Simulation summary

Ra2LaBiO6 [C2/m]
functional: PBEsol
remark: without LO-TO splitting
top zone-centre optical mode: 633 cm-1